{"formula": "B16Co5", "sg": "Pmma", "case": "(001) facet, terminated by B over 2 Co, half a layer of B and 2 B", "xc": "DFT-r2SCAN", "mean in-plane tensile surface stress [N/m]": 1.5}
{"formula": "Bi2CaMn2", "sg": "P21/m", "case": "(001) facet, terminated by Bi over Mn", "xc": "DFT-r2SCAN", "mean in-plane tensile surface stress [N/m]": 0.1}
{"formula": "In4MgSc3", "sg": "I4/mmm", "case": "(101) facet, terminated by half a layer of Mg over In", "xc": "DFT-r2SCAN", "mean in-plane tensile surface stress [N/m]": 1.5}
{"formula": "ScSnTi2", "sg": "Cmcm", "case": "(001) facet, terminated by ScSnTi2 over ScSnTi2", "xc": "DFT-r2SCAN", "mean in-plane tensile surface stress [N/m]": 1.2}
{"formula": "BiO2Y2", "sg": "I4/mmm", "case": "(103) facet, terminated by O over Y2Bi", "xc": "DFT-r2SCAN", "mean in-plane tensile surface stress [N/m]": 1.9}
{"formula": "CuGdGe", "sg": "P63/mmc", "case": "(10-12) facet, terminated by CuGe over 2 Gd", "xc": "DFT-r2SCAN", "mean in-plane tensile surface stress [N/m]": 0.8}
{"formula": "H3Sm", "sg": "P-3c1", "case": "(0001) facet, terminated by 3 H over H", "xc": "DFT-r2SCAN", "remark": "4f levels left out", "mean in-plane tensile surface stress [N/m]": 1.1}
{"formula": "Pt2S4Sr", "sg": "P21/m", "case": "(001) facet, terminated by half a layer of Sr2S2 over S", "xc": "DFT-r2SCAN", "mean in-plane tensile surface stress [N/m]": 0.0}
{"formula": "Ag3RuSc2", "sg": "P4/mmm", "case": "(101) facet, terminated by ScAg over RuAg", "xc": "DFT-r2SCAN", "mean in-plane tensile surface stress [N/m]": 2.0}
{"formula": "tetragonal MnCuAs", "sg": "P4/nmm", "case": "(100) surface, ending in half a plane of MnCuAs over MnCuAs", "xc": "DFT-r2SCAN", "mean in-plane tensile surface stress [N/m]": 0.1}
{"formula": "ordered Hg0.4Cd0.4Zn0.2Te", "sg": "I-4m2", "case": "(100) facet, terminated by Hg2Cd2ZnTe5 over Hg2Cd2ZnTe5", "xc": "r²SCAN+rVV10", "mean in-plane tensile surface stress [N/m]": 0.4}
{"formula": "Br5KSn2", "sg": "I4/mcm", "case": "(101) facet, terminated by half a layer of Br over Br and Sn", "xc": "r²SCAN+rVV10", "mean in-plane tensile surface stress [N/m]": 0.1}
{"formula": "Bi-IV", "sg": "Cmce", "case": "(001) facet, terminated by half a layer of Bi over Bi", "xc": "r²SCAN+rVV10", "mean in-plane tensile surface stress [N/m]": 0.3}
{"formula": "P2S7U", "sg": "Fddd", "case": "(111) facet, terminated by half a layer of S over half a layer of S and S", "xc": "r²SCAN+rVV10", "mean in-plane tensile surface stress [N/m]": 0.0}
{"formula": "CuSn3Zr5", "sg": "P63/mcm", "case": "(10-11) facet, terminated by half a layer of Zr2Cu over Sn, Zr, ZrSn, Zr, Sn, Zr2Cu and Sn", "xc": "DFT-r2SCAN", "mean in-plane tensile surface stress [N/m]": 3.0}
{"formula": "Bi2Br7Cs", "sg": "P-1", "case": "(010) facet, terminated by Br over Br and Cs", "xc": "r²SCAN+rVV10", "mean in-plane tensile surface stress [N/m]": 0.1}